Calculated properties

| Compound | Case | Functional | Remark | Slab energy in excess of the bulk crystal divided by the total area of both surfaces [J/m^2] | Total energy relative to the bulk m-phase (P21/c) [meV per cation] |
|---|---|---|---|---|---|
| free-standing (111) slab of polar orthorhombic (Pca21) ZrO₂ with 10 cation layers | polar along c, both faces bare | r2SCAN+rVV10 | not checked against measurements; includes the effect of the field from its faces' net charge | 1.743 | 283.7 |